First-principles data

Formula; Symmetry; Theory; net magnetization [μ_B/atom]
monoclinic CrNi3Pt; C2/m, monoclinic; DFT-r2SCAN; 0.43
Nb2CoAs; P21/m; DFT-r2SCAN; 0.00